First-principles data

Within DFT (PBE), the (010) face of Nb2AsP in Pc, #7 (d_slab = 14.5 Å) is found to have an ionization energy of 4.1 eV. A nanosheet of PbFCl-type BiOBr (thickness of 3 layers) was studied in PBEsol+D3, where its ionization energy equals 7.0 eV. In experiments on BiOBr (P4/nmm), the ionisation energy is 5.94 eV (as-prepared powder, UPS). Within DFT-LDA, a nanosheet of SnGeBi4Te8 in C2/m, #12 (thickness of 2 layers) is found to have an ionization energy of 5.0 eV. The (110) surface of SiCO4 in C2221 (4.5 Å film) was studied in hybrid DFT (HSE06), where its ionization energy equals 10.0 eV.